- ZrTiO4 (Cm), +2% biaxial strain in the (001) plane: PET-OMat-S+D3(BJ) (machine-learned potential) (remark: doubtful) strain energy per atom 7.011 meV/atom, mean in-plane stress σ∥ (positive = tensile) 4.171 GPa